First-principles data

According to r²SCAN+rVV10, a substrate-free ZrO2 film with a thickness of 8 cation layers, cut parallel to the (101) plane of the polar Pca21 crystal (polar axis c, with 3 H2O taken up on each face and 1 × (H⁺ taken off on the positive face and H⁺ added on the negative face) per 37 Å² cell) (remark: not checked against measurements) has a (d_1,2 − d_bulk)/d_bulk for cation planes numbered from the +P face of -9.6 %, a (d_2,3 − d_bulk)/d_bulk for cation planes numbered from the +P face of 4.5 %, a (d_3,4 − d_bulk)/d_bulk for cation planes numbered from the +P face of -2.1 %, a (d_4,5 − d_bulk)/d_bulk for cation planes numbered from the +P face of 0.5 %, a (d_5,6 − d_bulk)/d_bulk for cation planes numbered from the +P face of -0.5 % and a (d_6,7 − d_bulk)/d_bulk for cation planes numbered from the +P face of 0.5 %. According to r²SCAN+rVV10, a free-standing (110) film of 8 cation layers cut from polar orthorhombic (Pca21) HfO2 (polar axis c, at -1.5% biaxial strain, bare) (remark: this method missed its lab check) has an expansion (+) or contraction (−) of the 1–2 cation layer spacing relative to bulk (numbering starts at the outermost layer, both faces averaged) of -16.3 %, an expansion (+) or contraction (−) of the 2–3 cation layer spacing relative to bulk (numbering starts at the outermost layer, both faces averaged) of 7.3 %, an expansion (+) or contraction (−) of the 3–4 cation layer spacing relative to bulk (numbering starts at the outermost layer, both faces averaged) of -5.0 % and an expansion (+) or contraction (−) of the 4–5 cation layer spacing relative to bulk (numbering starts at the outermost layer, both faces averaged) of 2.9 %. According to r²SCAN+rVV10, a free-standing (001) film of 5 cation layers cut from monoclinic (P21/c) Hf0.5Zr0.5O2 (Hf and Zr in alternate planes, bare) (remark: this method missed its lab check) has an interlayer relaxation between cation layers 1 and 2 relative to the bulk (numbered from the surface with the higher vacuum level) of 1.8 %, an interlayer relaxation between cation layers 2 and 3 relative to the bulk (numbered from the surface with the higher vacuum level) of 1.6 %, an interlayer relaxation between cation layers 3 and 4 relative to the bulk (numbered from the surface with the higher vacuum level) of 1.5 % and an interlayer relaxation between cation layers 4 and 5 relative to the bulk (numbered from the surface with the higher vacuum level) of 1.7 %.